DFT results

Formula	Space group	Functional	Volume [Å³/atom]
Sc5Ag4Cd	No. 123	GGA-PBEsol	19.7